Simulation summary

According to DFT (r2SCAN), cubic LuBa2PO6 (space group Fm-3m) has a lowest ω_opt(Γ) (< 0 if imaginary) of 140.3 cm⁻¹, an ε_∞ (isotropic average) of 4.162, a zero-frequency electronic refractive index (directional average) of 2.040 and an optical birefringence (extraordinary minus ordinary) of 0.000.

According to PET-MAD-S 1.6 (machine-learned potential), orthorhombic MoVN2 (space group Pnnm) has a lowest ω_opt(Γ) (< 0 if imaginary) of -225.8 cm⁻¹.

According to DFT (r2SCAN), scheelite calcium tungstate ([001] axis strained uniaxially by -1.5%) has a lowest ω_opt(Γ) (< 0 if imaginary) of 87.98 cm⁻¹.

At the DFT (r2SCAN) level, Th2N2Se (space group P-3m1) (+1% uniaxial strain along [1-100]) shows a lowest ω_opt(Γ) (< 0 if imaginary) of 96.99 cm⁻¹, an ε_∞ (isotropic average) of 7.374 and a zero-frequency electronic refractive index (directional average) of 2.715.

At the MACE-MPA-0 (machine-learned potential) level, hexagonal barium disilicide (BaSi2) (space group P6/mmm) ([11-20] axis strained uniaxially by +1%) shows a lowest ω_opt(Γ) (< 0 if imaginary) of -93.72 cm⁻¹.

At the HSE06+D3(BJ) level, monoclinic CuC4N2H4Cl2 (space group C2/m) (pressure: 1.5 GPa) shows a lowest ω_opt(Γ) (< 0 if imaginary) of 104.3 cm⁻¹.

According to SevenNet-0 (machine-learned potential), orthorhombic Ni5Hf (space group Cmmm) has a lowest ω_opt(Γ) (< 0 if imaginary) of 113.0 cm⁻¹.

At the hybrid DFT (HSE06) level, Bi2O2Se (space group I4/mmm) (+1.5% shear strain between [001] and [110]) shows a lowest ω_opt(Γ) (< 0 if imaginary) of 22.04 cm⁻¹.

At the DFT (PBEsol) level, monoclinic OsRbCsO2F4 (space group Cm) shows a lowest ω_opt(Γ) (< 0 if imaginary) of 47.49 cm⁻¹.

According to DFT (r2SCAN), orthorhombic Al2PAs (space group Pmc2_1) has a lowest ω_opt(Γ) (< 0 if imaginary) of 80.06 cm⁻¹, a directionally averaged lattice thermal conductivity κ_L at room temperature of 48.57 W/m·K and an isotropic average of the lattice thermal conductivity tensor at room temperature in the absence of isotopic disorder of 48.57 W/m·K.

According to MACE-MPA-0 (machine-learned potential), Ti2AlN (space group P63/mmc) has a lowest ω_opt(Γ) (< 0 if imaginary) of 102.1 cm⁻¹.

According to r²SCAN+D4, cubic Ba4PoTe3 (space group Pm-3m) ((001)-plane biaxial strain: +2.4%) has a lowest ω_opt(Γ) (< 0 if imaginary) of 37.97 cm⁻¹, an ε_∞ (isotropic average) of 5.383 and a zero-frequency electronic refractive index (directional average) of 2.320.

According to DFT (PBEsol), tetragonal Zn8Ni (space group I4/mmm) has a lowest ω_opt(Γ) (< 0 if imaginary) of 102.5 cm⁻¹.

At the DFT (PBEsol) level, hexagonal Cu3Ti (space group P6_3/mmc) shows a lowest ω_opt(Γ) (< 0 if imaginary) of 60.10 cm⁻¹, a basal-plane resistivity due to electron-phonon scattering at room temperature of 35.26 micro-ohm cm, a 300 K lattice-scattering resistivity along c of 53.28 micro-ohm cm, an electron-phonon coupling constant λ of 0.501 and an electron mean free path λ (300 K) of 2.666 nm.

At the hybrid DFT (HSE06) level, Sn2ZnO3 (space group P21/m) shows a lowest ω_opt(Γ) (< 0 if imaginary) of -47.28 cm⁻¹.

According to MACE-MPA-0 (machine-learned potential), hexagonal Ni5Ta (space group P-62m) ([0001] axis strained uniaxially by -1.5%) has a lowest ω_opt(Γ) (< 0 if imaginary) of 128.4 cm⁻¹.

At the DFT (r2SCAN) level, monoclinic ZnMg2O3 (space group Cc) ((001)-plane biaxial strain: -2.4%) shows a lowest ω_opt(Γ) (< 0 if imaginary) of 110.0 cm⁻¹, an ε_∞ (isotropic average) of 3.204 and a zero-frequency electronic refractive index (directional average) of 1.790.

At the EAM (force field) level, orthorhombic Pd3AuW2 (space group Pmm2) ([001] axis strained uniaxially by +0.8%) shows a lowest ω_opt(Γ) (< 0 if imaginary) of 18.95 cm⁻¹.

At the HSE06+D3(BJ) level, 1T-tantalum disulfide ([11-20] axis strained uniaxially by +1.2%) shows a lowest ω_opt(Γ) (< 0 if imaginary) of 236.3 cm⁻¹.

At the DFT (r2SCAN) level, monoclinic ZnSnPb2Se4 (space group Pm) shows a lowest ω_opt(Γ) (< 0 if imaginary) of 16.48 cm⁻¹, an ε_∞ (isotropic average) of 8.309 and a zero-frequency electronic refractive index (directional average) of 2.882.

According to PET-MAD-S 1.6 (machine-learned potential), tetragonal BiCdBaF (space group P4/nmm) has a lowest ω_opt(Γ) (< 0 if imaginary) of 37.83 cm⁻¹.

According to DFT (r2SCAN), Cu4Si (space group I4/m) (+0.75% uniaxial strain along [001]) has a lowest ω_opt(Γ) (< 0 if imaginary) of 131.1 cm⁻¹.

According to DFT (LDA), cubic SnIrHf (space group F-43m) has a lowest ω_opt(Γ) (< 0 if imaginary) of 145.4 cm⁻¹.

According to DFT (r2SCAN), trigonal Al2InScO6 (space group P-3m1) (pressure: 8 GPa) has a lowest ω_opt(Γ) (< 0 if imaginary) of 118.1 cm⁻¹.

At the DFT (r2SCAN) level, Cd3Zn3S5Se (space group P3m1) shows a lowest ω_opt(Γ) (< 0 if imaginary) of 27.06 cm⁻¹, an ε_∞ (isotropic average) of 5.636 and a zero-frequency electronic refractive index (directional average) of 2.374.

According to MACE-MPA-0 (machine-learned potential), trigonal In2Ga4PSb5 (space group P3m1) has a lowest ω_opt(Γ) (< 0 if imaginary) of 25.12 cm⁻¹.

At the DFT (PBEsol) level, tetragonal Cu2CaSi2N (space group I4/mmm) shows a lowest ω_opt(Γ) (< 0 if imaginary) of 115.5 cm⁻¹.

According to DFT (r2SCAN), tetragonal Be4HgS5 (space group I-4m2) has a lowest ω_opt(Γ) (< 0 if imaginary) of 27.78 cm⁻¹, an ε_∞ (isotropic average) of 5.658, a zero-frequency electronic refractive index (directional average) of 2.379 and an optical birefringence (extraordinary minus ordinary) of 0.056.

According to MACE-MPA-0 (machine-learned potential), tetragonal NiFe2Cr (space group P4/mmm) (pressure: 2.5 GPa) has a lowest ω_opt(Γ) (< 0 if imaginary) of 120.6 cm⁻¹.

At the rVV10 level, orthorhombic silicon disulfide (space group Ibam) shows a lowest ω_opt(Γ) (< 0 if imaginary) of 82.01 cm⁻¹.

According to DFT (PBEsol), tetragonal MoRb2Cl4Br2 (space group I4/mmm) has a lowest ω_opt(Γ) (< 0 if imaginary) of 25.61 cm⁻¹.

According to DFT (r2SCAN), orthorhombic Ga3PAsN (space group Imm2) has a lowest ω_opt(Γ) (< 0 if imaginary) of 81.63 cm⁻¹, a directionally averaged lattice thermal conductivity κ_L at room temperature of 17.89 W/m·K and an isotropic average of the lattice thermal conductivity tensor at room temperature in the absence of isotopic disorder of 18.17 W/m·K.